Simulation summary

PBEsol run on Ga₂ZrSc (Pmmm), -2% isotropic strain within the (001) plane finished: average volume per atom = 17.8 Å³/atom
EAM (force field) run on L11 CuNi, -2.4% strain applied along the [11̄00] axis finished: average volume per atom = 11.3 Å³/atom